Relaxed structures from a DFT study of a Si dangling bond (backed by two Si and one O) near the interface of SiO2 on Si(001) (model 3)

They can include metastable forms and reference structures, such as a clean host or a free molecule. Learned potentials proposed many of the starting structures, and made any amorphous part.

A reaction's end (H7O69Si133, charge +1), relaxed in HSE06:
209
Lattice="10.8886 0 0 0 10.8886 0 0.5359 0.1607 30.0152" pbc="T T T"
O 2.81 8.209 0.17
O 8.288 2.729 0.268
Si 4.671 3.87 0.489
Si 1.609 7.18 0.609
Si 3.935 9.337 0.623
Si 1.321 1.332 0.731
Si 7.26 1.547 0.776
Si 9.411 3.792 0.848
Si 7.464 7.399 0.781
Si 9.148 9.132 0.756
H 3.293 4.567 1.014
Si 5.582 8.236 1.94
Si 2.824 0.04 1.981
Si 8.324 5.543 1.989
Si 0.067 8.251 2.003
Si 2.635 5.603 2.083
Si 8.299 10.85 2.115
Si 10.905 2.618 2.179
Si 5.726 2.719 2.159
Si 4.269 6.809 3.317
Si 4.193 1.377 3.368
Si 1.414 4.065 3.404
Si 6.997 4.202 3.436
Si 9.706 6.808 3.402
Si 1.456 9.588 3.371
Si 6.832 9.58 3.426
Si 9.619 1.276 3.541
Si 2.846 2.748 4.733
Si 2.837 8.172 4.668
Si 8.269 8.184 4.708
Si 5.526 0.049 4.79
Si 8.286 2.748 4.784
Si 0.124 5.457 4.795
Si 5.559 5.475 4.769
Si 0.136 10.859 4.837
Si 1.488 1.383 6.12
Si 6.905 1.405 6.131
Si 4.197 4.106 6.107
Si 9.656 4.082 6.14
Si 1.513 6.826 6.096
Si 6.928 6.841 6.11
Si 4.168 9.53 6.09
Si 9.621 9.507 6.128
Si 11.016 2.725 7.49
Si 5.553 2.756 7.475
Si 2.852 5.469 7.473
Si 8.281 5.454 7.458
Si 5.55 8.196 7.458
Si 11.007 8.158 7.454
Si 2.826 10.893 7.461
Si 8.277 10.909 7.466
Si 4.189 1.381 8.798
Si 9.638 1.368 8.846
Si 1.494 4.091 8.824
Si 6.928 4.103 8.831
Si 4.21 6.831 8.84
Si 9.659 6.794 8.809
Si 1.459 9.533 8.815
Si 6.901 9.562 8.821
Si 8.275 8.161 10.126
Si 2.859 2.734 10.178
Si 8.274 2.739 10.202
Si 11.014 5.433 10.168
Si 5.58 5.463 10.187
Si 2.826 8.193 10.184
Si 5.534 10.94 10.164
Si 11.002 10.884 10.187
Si 1.504 1.36 11.52
Si 4.231 4.094 11.542
Si 9.662 4.095 11.548
Si 1.488 6.779 11.524
Si 6.95 6.822 11.535
Si 9.61 9.501 11.496
Si 4.176 9.596 11.525
Si 6.863 1.405 11.553
Si 10.945 8.095 12.829
Si 5.564 8.227 12.81
Si 8.199 10.845 12.808
Si 11.043 2.714 12.856
Si 2.894 5.456 12.89
Si 8.307 5.46 12.917
Si 2.836 10.931 12.947
Si 5.548 2.779 12.987
Si 9.585 1.317 14.059
Si 1.419 9.441 14.124
Si 1.547 4.058 14.217
Si 4.269 6.896 14.197
Si 6.87 9.527 14.249
Si 6.954 4.165 14.336
Si 9.646 6.798 14.322
Si 4.187 1.413 14.377
Si 10.866 10.755 15.377
Si 8.363 2.68 15.514
Si 2.805 8.179 15.509
Si 11.088 5.395 15.569
Si 5.751 5.763 15.641
Si 8.24 8.192 15.631
Si 3.026 2.976 15.746
Si 5.566 10.903 15.666
O 1.043 0.882 16.095
Si 10.095 3.654 16.756
Si 7.251 1.154 16.907
Si 4.2 4.631 16.85
Si 1.776 6.564 16.869
Si 3.994 9.629 16.882
Si 9.382 9.757 16.888
Si 0.802 2.016 17.225
O 2.316 2.609 17.23
Si 6.899 7.126 17.244
O 2.997 5.612 17.4
O 8.33 10.911 17.409
H 3.084 10.56 17.601
O 5 4.01 18.12
H 9.687 4.043 18.116
O 6.73 2.001 18.198
O 1.051 7.21 18.169
O 9.972 8.989 18.208
Si 5.368 8.53 18.375
O 11.167 1.244 18.542
Si 6.289 3.404 18.866
O 7.536 4.449 18.887
O 9.544 6.436 18.929
Si 10.6 7.674 18.928
Si 7.974 6.009 19.111
O 5.976 9.807 19.227
O 4.774 7.504 19.519
Si 10.903 1.23 20.13
O 5.814 3.117 20.366
O 11.038 8.118 20.418
O 9.319 1.159 20.506
O 0.65 2.587 20.695
O 7.714 6.297 20.701
Si 5.65 10.379 20.712
O 0.695 10.763 20.711
O 4.67 0.769 20.752
O 3.24 2.921 21.036
Si 4.57 7.648 21.123
Si 4.711 2.317 21.223
O 1.589 4.94 21.41
Si 10.943 9.426 21.362
O 7.04 10.849 21.359
O 3.05 7.232 21.467
O 4.917 9.181 21.529
Si 8.593 0.219 21.617
Si 1.77 3.322 21.58
O 9.367 9.69 21.637
O 5.531 6.673 21.973
Si 7.021 6.088 22.152
Si 2.336 6.054 22.308
O 6.986 4.534 22.627
O 5.227 2.489 22.751
O 0.817 9.159 22.751
O 8.734 0.917 23.059
O 1.504 2.816 23.088
O 3.474 5.227 23.109
O 7.748 6.928 23.334
O 1.366 6.692 23.424
Si 6.212 3.469 23.579
H 1.96 3.236 23.82
Si 0.692 8.067 23.925
O 10.046 7.758 24.229
O 7.213 2.538 24.44
Si 8.104 1.191 24.504
O 5.337 4.319 24.648
Si 3.939 5.11 24.633
Si 8.622 7.199 24.661
O 7.22 10.793 24.986
O 2.764 4.239 25.346
O 4.102 6.565 25.299
O 1.378 8.626 25.261
O 9.352 1.446 25.5
O 8.796 5.8 25.48
O 7.978 8.322 25.645
O 5.473 8.813 25.775
Si 6.932 9.517 25.944
H 2.872 10.58 25.865
O 0.804 2.678 26.173
Si 4.56 7.635 26.417
Si 2.167 9.419 26.418
Si 10.19 2.228 26.62
Si 2.079 3.55 26.626
Si 9.032 5.184 26.949
O 9.399 3.605 26.975
O 3.254 8.36 27.042
O 3.188 2.584 27.306
O 5.394 4.074 27.371
O 5.384 6.768 27.536
O 1.122 9.943 27.548
O 7.009 10.085 27.476
O 5.455 1.335 27.591
O 1.684 4.711 27.672
O 10.249 6.008 27.665
O 10.368 1.179 27.85
O 7.658 5.382 27.782
Si 4.678 2.712 27.887
Si 6.077 5.398 28.028
Si 6.196 0.177 28.467
Si 0.605 5.5 28.57
Si 11.075 10.787 28.554
O 9.982 9.782 29.22
O 1.399 6.698 29.319
O 5.108 10.194 29.301
H 7.709 7.291 29.37
O 7.183 0.947 29.489
O 4.631 2.901 29.512
O 10.886 4.469 29.644
O 5.835 5.252 29.654
O 1.05 0.424 29.812
H 2.46 2.497 29.859
